At the LAK with a full core hole on r2SCAN geometries level, the mean spectrum of 8 random O atoms in a-InGaZnO4 at a low density of 4.75 g/cm³ (defect-free, melt-quenched sample 4, broadened by 1 eV, energy scale aligned to the experimental peak of ZnO) (remark: not checked against measurements; a learned potential made the glass) shows a σ_abs at the only O K-edge peak of 0.92 Mb.